When Hg2Zn3S5 [Imm2] is calculated with DFT-PBEsol (remark: without LO-TO splitting), the maximum zone-center phonon frequency (no LO-TO splitting) is 325 cm-1.
We ran PET-MAD-S 1.6 (machine-learned potential) on ZrYB4 [P6/mmm] (remark: without LO-TO splitting) and found that its maximum zone-center phonon frequency (no LO-TO splitting) is 621 cm-1.